Calculated properties

Task: estimate the r2SCAN+rVV10 result for the band of the antisymmetric Ru-C stretch of C bonded to O and Ru (mixed with the skeletal bend at C bonded to three C and Ru; one mode per cell) at the reacting site after the step Ru(dmbd)(CO)3 → Ru(dmbd)(CO)2* + CO (dmbd = 2,3-dimethylbutadiene) on NH2/NH-terminated β-Si3N4(0001) (6.0 NH2 nm⁻², 6.0 NH nm⁻²) (1.5 nm² surface cell) (remark: such values missed their lab check in r2SCAN+rVV10; the product may have lower forms; less sure, as it couples to atoms that were held).
Answer: harmonic vibrational wavenumber ν̃ 481 cm-1

Task: estimate the rev-vdW-DF2 result for P overlayer of adatoms on Al-terminated NiAl(100) (supercell area of 1.0 nm²) (remark: not checked against measurements; at best metastable in rev-vdW-DF2).
Answer: integral formation energy per adsorbate at 16.1 nm⁻², PH3(g)/H2(g) references -0.51 eV

Task: estimate the binary-encounter-Bethe (BEB) theory on G0W0 levels//ωB97X-D3(BJ) result for gaseous Sn(OtBu)3 (name: tris(tert-butoxo)tin) (remark: not checked against measurements).
Answer: Maxwell-averaged electron ionisation rate coefficient ⟨σv⟩ at Te = 2 eV 9.4e-16 m³/s, Maxwell-averaged electron ionisation rate coefficient ⟨σv⟩ at Te = 3 eV 8.1e-15 m³/s, Maxwell-averaged electron ionisation rate coefficient ⟨σv⟩ at Te = 5 eV 5.5e-14 m³/s and Maxwell-averaged electron ionisation rate coefficient ⟨σv⟩ at Te = 10 eV 3e-13 m³/s

Q: What does r2SCAN with semicore states give for an O atom (bonded to 3 In at 2.10 to 2.18 Å) in amorphous indium-zinc oxide (2:1 In:Zn) (pristine structure from quench run 8) (remark: such values missed their lab check; a learned potential made the glass)?
A: The C_Q (e²qQ/h) of ¹⁷O is 4.34 MHz.

Task: estimate the optB88-vdW//rev-vdW-DF2 result for the reaction Ru(dmpd)2* → Ru(dmpd)* + dmpd* on Ru(0001) precovered with 5.0 O per nm² (1.59 nm² cell, dmpd: 2,4-dimethylpentadienyl) (remark: the same calculation in rev-vdW-DF2 missed its lab check on clean surfaces' barriers; the clean surface's value is doubtful; the clean surface was searched harder than the layer; DFT didn't follow the whole path; it binds differently on the clean surface).
Answer: coverage-induced shift of the transition-state energy from its clean-surface value, both relative to the gas phase 0.45 eV

Task: estimate the r2SCAN result for a Ga atom (bonded to 4 O; 2.38 Å from the defect) at an O vacancy (charge +2; the missing O was bonded to 3 Ga; nearest metals Ga at 2.1 Å, Ga at 2.4 Å, Ga at 3.0 Å, Ga at 3.1 Å and Ga at 3.6 Å) in amorphous In-Ga oxide (In:Ga = 1:5) (remark: not checked against measurements; a learned potential made the glass; includes a lasting rearrangement of the glass; without the cell's charged background, about 0.2 eV higher per unit of positive charge; with the core hole its sign may differ).
Answer: initial-state Ga 1s core-level binding energy shift relative to the Ga average in the defect-free film 0.29 eV and defect-induced initial-state shift in the Ga 1s binding energy of the same atom -0.09 eV

Task: estimate the harmonic transition-state theory on RPBE//rev-vdW-DF2 result for the reaction Ni(tmeda)(CH3)Cl* → Ni(tmeda)Cl* + CH3* on Al-terminated Ni2Al3(10-11) (tmeda: tetramethylethylenediamine).
Answer: log10 of the reverse rate constant in s⁻¹ at 300 °C, per site at unit coverages 1.1

Q: What does HSE06 ΔSCF on r2SCAN+rVV10 geometries give for a surface O atom (bonded to Si, and to In of the adsorbate; 0.3 Å below the adsorbate-free surface's top heavy atom) beside the adsorbed product of the step O-InMe2* → O-In(CH2)* + CH4 (earlier: InMe3 binds at O-H and loses Me as CH4) on α-cristobalite SiO2(101) with 4.9 single silanols per nm² (coverage 0.61 per nm²) (remark: its lab check passed, but had no case like this; the product may have lower forms)?
A: The BE(O 1s) relative to E_vac of the surface prior to adsorption (single-line experimental calibration) is 536.54 eV and the O 1s core-level shift with respect to the substrate line is -1.42 eV.

Task: estimate the r2SCAN+rVV10//rev-vdW-DF2 result for NH2 adsorbed on Mo(110) precovered with 1.1 PhMe per nm² (supercell area of 1.75 nm²) (remark: the same calculation in rev-vdW-DF2 missed its lab check on clean surfaces; the clean surface's cell may differ in width).
Answer: adsorption energy difference from the bare surface (positive if weaker) 0.09 eV

Q: What does RPBE//rev-vdW-DF2 give for PtF6 adsorbed on Si-terminated PtSi(011) (axes b < a < c) precovered with 5.1 F per nm² (1.58 nm² cell) (remark: the same calculation in rev-vdW-DF2 missed its lab check on clean surfaces; the surface itself rearranges; an adsorbed state may be short-lived; it may split as it lands)?
A: The adsorption energy difference from the bare surface (positive if weaker) is 2.87 eV.

Task: estimate the PBEsol result for a Na_i center in bromellite (beryllium oxide) (in the lowest-energy configuration along its migration path) (remark: not checked against measurements).
Answer: relaxation volume (charge state +1, electron reservoir at the VBM) 14.4 Å³ and relaxation volume (charge state +1, electron reservoir at the CBM) 22.1 Å³

Task: estimate the r2SCAN result for vacancy-assisted Rh migration in tantalum disilicide (P6222) (Ta-substitutional, in a pair with V_Ta, rich limits at Δμi = 0 or zero vacancy formation energy, whichever is reached first, without other compounds) (remark: this method missed its lab check; an upper bound; a lower path may be missing; diffusion in real samples may be far faster).
Answer: Ta-rich activation energy for diffusion via equilibrium vacancies 8.69 eV and Si-rich activation energy for diffusion via equilibrium vacancies 7.31 eV

Task: estimate the PBEsol ΔSCF on r2SCAN geometries result for Al on B's site next to C on B's site in h-BN (P63/mmc) (at the measured lattice, charge +1, atom: C with 3 N at 1.33 to 1.39 Å, part of the defect) (remark: such values missed their lab check).
Answer: C 1s core-level shift with respect to C_N in the -1 charge state 9.36 eV

Task: estimate the r2SCAN result for (Y, Mo) co-doped monoclinic HfO2 (P21/c) with 6.25% Y and 3.12% Mo on the cation sites (fully relaxed, single Hf29Y2MoO64 SQS) (remark: not checked against measurements).
Answer: calculated energy band gap (counting any defect levels) 2.03 eV

Task: estimate the PBE0-D3(BJ)//ωB97X-D3(BJ) result for the reactant complex of the gas-phase protolysis CuI + (CH3)3CNH2 → Cu((CH3)3CNH) + HI (total electron spin 0) (remark: not checked against measurements).
Answer: ΔH_298 with respect to the isolated reactants -169.7 kJ/mol

Task: estimate the r2SCAN + T-matrix and Boltzmann transport result for an Ir_Ga center in gallium arsenide (defect charge +1, spin moment 1 μB, 1×10²⁰ defects per cm³, 300 K, BTE-RTA, phonon-electron scattering not included) (remark: this method missed its lab check on dopants that give free carriers; the defect's scattering is probably a little low; leaves out scattering by the defect's spin or reorientation; rough, as its electronic state depends on the k-points).
Answer: frequency below which phonons contribute 50% of κL 2.3 THz and cutoff phonon mean free path for 50% accumulation of κ_lat 60 nm

Task: estimate the r2SCAN result for the 12 O atoms (those within 4 Å of the defect) at an O vacancy (charge 0; the missing O was bonded to 4 In; nearest metals In at 1.8 Å, In at 2.1 Å, In at 2.4 Å, In at 2.6 Å and In at 3.8 Å) in amorphous In-Ga-Zn oxide (In:Ga:Zn = 3:1:1) (remark: not checked against measurements; a learned potential made the glass).
Answer: average defect-induced change in the initial-state O 1s binding energy of the same atoms 0.07 eV

Task: estimate the RPBE//rev-vdW-DF2 result for CF3CHO(ads) → CF3CO(ads) + H(ads) on Ir(111) at a N precoverage of 3.9 nm⁻² (supercell area of 1.03 nm²).
Answer: reverse reaction barrier with respect to separately adsorbed products 0.72 eV

Task: estimate the r2SCAN+rVV10//rev-vdW-DF2 result for the reaction AlH3(N(CH3)3)* → AlH2(N(CH3)3)* + H* on Al-terminated θ-CuAl2(001) precovered with 6.2 I per nm² (1.46 nm² cell) (remark: the same calculation in rev-vdW-DF2 missed its lab check on clean surfaces' barriers; any barrier to entering the layer is left out).
Answer: Ea,app (from the gas-phase reactant) -0.50 eV

Q: What does r2SCAN+rVV10 with HSE06 band edges give for an I_S center in galena (lead sulfide) (Fm-3m) (remark: a further charge may be stable; this method missed its lab check)?
A: The upper limit of the stable charge-state range is 1 e and the q_min (lowest stable charge state) is 0.00 e.

Q: What does RPBE//r2SCAN+rVV10 give for the reaction HF(g) → F(surface) + 1/2 H2(g) on initially bare Ag(111), after adsorbing 1.2 F per nm² (0.86 nm² cell) (remark: r2SCAN+rVV10 missed its lab check)?
A: The mean energy change of the reaction on going from zero to this coverage is 0.46 eV.

Task: estimate the optB88-vdW on rev-vdW-DF2 geometries result for an ordered monolayer of the amine C18H39N (R-NH2 → RNH2*, R = octadecyl) on bare rutile GeO2(110) (4.2 molecules per nm², 3 per cell) (remark: not checked against measurements; sensitive to the slab's thickness; not every molecule is bonded to the surface).
Answer: reaction energy per molecule relative to the uncoated surface and gas-phase molecules (negative = favorable) -3.47 eV

Task: estimate the PBEsol result for the band of the Ga-C stretch of CH3 bonded to Ga (one mode per cell) at the reacting site before the step AlMe2* → AlMe* + Me* (earlier: AlMe3 monomer dissociates at its bond to Me) on bare a-InGaZnO4 (amorphous InGaZnO4) surface (1.2 nm² surface cell) (remark: not checked against measurements; one small patch, and a learned potential made the glass).
Answer: integrated IR absorption intensity per cell, polarised along the surface normal 4.3 km/mol

Task: estimate the optB88-vdW//rev-vdW-DF2 result for CH3CCHCCH* dissociation into CH2CCHCCH* + H* on ScSi(010) (Sc/Si termination, c < a < b setting) (remark: the same calculation in rev-vdW-DF2 missed its lab check).
Answer: barrier height from the adsorbed reactant to the transition state 0.80 eV